[GGA-PBEsol] LiSb3O4Br2 (space group Amm2): transverse wave speed c_T in a polycrystalline solid = 2.232 km/s, Debye temperature Θ_D from the average sound velocity = 286.7 K
[MACE-MPA-0+D3(BJ) (machine-learned potential)] Sn4CdMgO6 (space group Pm), biaxially strained by -1% in the (001) plane: atomic volume = 17.2 Å^3/atom
[PET-OMat-S (machine-learned potential)] Sn3InNi2 (space group P42/mcm): transverse wave speed c_T in a polycrystalline solid = 1.820 km/s, Debye temperature Θ_D from the average sound velocity = 222.8 K
[HSE] AuMgBa6 (space group I4/mmm): near-Fermi-level density of states (DOS, window half-width ≈ 0.2 eV) = 1.116 states/eV per atom, shear modulus (VRH average) = 7.98 GPa, E_VRH = 19.54 GPa, C11 = 20.73 GPa, C12 = 9.43 GPa, C13 = 6.75 GPa
[GGA-PBEsol] Pd3V2 (space group I4/mmm), -1.5% [110] uniaxial strain: near-Fermi-level density of states (DOS, window half-width ≈ 0.2 eV) = 0.987 states/eV per atom, energy difference ΔE with respect to the unstrained lattice = 1.377 meV per atom, uniaxial tensile stress (negative in compression) = -1.934 GPa
[DFT-LDA] Sn8PdAgNi4 (space group C2/m), -3% biaxial strain in (001), no Poisson relaxation: near-Fermi-level density of states (DOS, window half-width ≈ 0.4 eV) = 0.338 states/eV per atom
[r²SCAN] NiFeRh2Zr8 (space group P4212), -2.25% biaxial strain in (001), no Poisson relaxation: near-Fermi-level density of states (DOS, window half-width ≈ 0.4 eV) = 1.036 states/eV per atom, energy difference ΔE with respect to the unstrained lattice = 21.15 meV per atom, average in-plane normal stress (+ tensile, − compressive) = -8.138 GPa
[HSE] Al4In2As5Sb (space group P3m1), at a pressure of 8 GPa: relative change in volume ΔV/V_0 = -9.390 %
[r²SCAN+rVV10] SnCaCl4 (space group C2/m), +3.6% biaxial strain in (100), no Poisson relaxation: energy difference ΔE with respect to the unstrained lattice = 12.12 meV per atom, average in-plane normal stress (+ tensile, − compressive) = 1.969 GPa
[DD-RSH-CAM] C2H12B2N2 (space group P21/c): calculated direct gap E_g,dir = 9.973 eV
[r²SCAN] Al2Cu4Ni (space group R-3m), +2.4% [11-20] uniaxial strain: c lattice constant = 42.06 Å, D_calc = 7.083 g/cm³, mean nearest-neighbour distance = 2.495 Å, shortest bond length from Al to its first coordination sphere = 2.468 Å, longest Al bond length in the first coordination shell = 2.712 Å, mean lateral strain ε_lat = -0.850 %
[PBEsol+SOC] SnCo4U (space group F-43m), +1.5% [111] uniaxial strain: calculated E_g = 0.00 eV